First-principles data

Within DFT (r2SCAN), CuTlTe2 (I-42d) is found to have an atomic volume of 31.5 Å³ per atom.
Within mBEEF, HgGaS<sub>2</sub> (#140) is found to have an atomic volume of 23.4 Å³ per atom.